| Compound | Space group | System | Theory | Remark | Substitution energy [eV] |
|---|---|---|---|---|---|
| In₃AlN₄ | No. 156 | tin on the indium site (site 1 of 6), 1/18 substitution | HSE06 | doubtful: it includes the strain energy of another functional's geometry | 0.46 |
| HfTi2Cr2N5 | R3m | Sn substituting for Ti (site 1 of 2), 1 in 8 | PBEsol | - | 6.99 |
| cubic ZnO₂ | - | germanium on the zinc site, 1/8 substitution | LDA | doubtful: it includes the strain energy of another functional's geometry | 1.73 |
| Ir₄Si₅ | No. 11 | antimony on the iridium site (next to 3 Ir and 7 Si), 1/16 substitution | r2SCAN | - | 5.31 |
| beta-Y₂Si₂O₇ | No. 12 | titanium on the silicon site, 1/6 substitution | r2SCAN+rVV10 | - | -0.30 |
| Co₂HfSi₂ | No. 139 | bismuth on the hafnium site, 1/5 substitution | LDA | doubtful: it includes the strain energy of another functional's geometry | 4.42 |
| La₃PdCu₃ | No. 5 | lutetium on the lanthanum site (12-fold site), 1/15 substitution | r2SCAN | - | 0.20 |
| Sc₂GaAl₂N₅ | No. 166 | germanium on the gallium site, 1/4 substitution | r2SCAN+D3(BJ) | - | 1.83 |
| W₂SSe₂Te | No. 156 | arsenic on the selenium site (site 2 of 2), 1/8 substitution | MACE-MPA-0+D3(BJ) (machine-learned potential) | - | 1.12 |
| Pt₇Cu | No. 225 | titanium on the platinum site (next to 2 Cu and 10 Pt), 1/28 substitution | PET-OMat-S (machine-learned potential) | - | -3.28 |
| Hf₂Ge | No. 140 | magnesium on the hafnium site, 1/16 substitution | r2SCAN | - | 1.85 |
| Nb3Mo3CN5 | P3m1 | P substituting for C, 1 in 4 | HSE06 | - | 2.38 |
| La₄GeAs₂ | No. 122 | aluminum on the arsenic site, 1/8 substitution | PBEsol | - | 2.80 |
| rock-salt SnTe | Fm-3m | Fe substituting for Sn, 1 in 16 | PBEsol | - | 1.94 |
| In₇AlSb₈ | No. 1 | lead on the indium site (site 7 of 7), 1/14 substitution | r2SCAN+SOC | doubtful: it includes the strain energy of another functional's geometry | 0.94 |
| α-WP₂ | - | chlorine on the phosphorus site (6-fold site), 1/24 substitution | optPBE-vdW | doubtful: it includes the strain energy of another functional's geometry | 2.09 |